r²SCAN gives Ba24AgIn16P31 (P1) a crystal density of 4.68 g cm⁻³, an E_compound − E_competing phases of 21 meV per atom and a cohesion energy of 3.70 eV/atom.

r²SCAN gives BaTi30Mo6N39 (P-31m) a crystal density of 5.70 g cm⁻³, an E_compound − E_competing phases of 74 meV per atom, a cohesion energy of 6.38 eV/atom and a total density of states (TDOS) at EF of 0.26 per eV per atom.

r²SCAN predicts that Li2ZnF4 (Fd-3m) has a crystal density of 3.65 g cm⁻³, an E_compound − E_competing phases of 24 meV per atom and a cohesion energy of 4.06 eV/atom.

r2SCANh gives CaCu8Cd15In7BS32 (P1) a crystal density of 4.64 g cm⁻³ and an E_compound − E_competing phases of 42 meV per atom.

r²SCAN predicts that BaAu5 (P6/mmm) has a crystal density of 13.96 g cm⁻³, an E_compound − E_competing phases of -39 meV per atom, a cohesion energy of 3.68 eV/atom and a total density of states (TDOS) at EF of 0.48 per eV per atom.

r2SCAN+U predicts that pyrochlore Y2Hf2O7 (Fd-3m) has a crystal density of 7.51 g cm⁻³ and an E_compound − E_competing phases of 34 meV per atom.

r2SCAN+rVV10 gives MgZn2BeTe4 (Pmn2_1) a crystal density of 5.02 g cm⁻³, an E_compound − E_competing phases of 21 meV per atom and a cohesion energy of 2.99 eV/atom.

r2SCAN+rVV10 predicts that ScSb2Te2 (R-3m) has a crystal density of 5.93 g cm⁻³, an E_compound − E_competing phases of 57 meV per atom, a cohesion energy of 3.65 eV/atom and a total density of states (TDOS) at EF of 0.42 per eV per atom.